First-principles data

Calculations on the reaction C3H4F3S* → C3H4F3* + S* at a full inhibitor layer of CF3C2H4SH (bound by CF3C2H4SH → C3H4SF3* + ½ H2; 5.7 per nm²) on clean (0001) surface of ruthenium (1.57 nm² supercell) with r2SCAN+rVV10 yield a S–C separation at the saddle point for the bond that breaks of 2.39 Å, a lower limit of the transition-state imaginary frequency of 183 cm-1 and a ΔE_ZPE‡ of -0.07 eV.
With r2SCAN+rVV10, we obtain for the reaction C4H9S* → C4H9* + S* at a full inhibitor layer of butanethiol (bound by BuSH → C4H9S* + ½ H2; 5.7 per nm²) on clean (111) surface of iridium (1.59 nm² supercell) a S–C separation at the saddle point for the bond that breaks of 2.32 Å, a lower limit of the transition-state imaginary frequency of 188 cm-1 and a ΔE_ZPE‡ of -0.05 eV.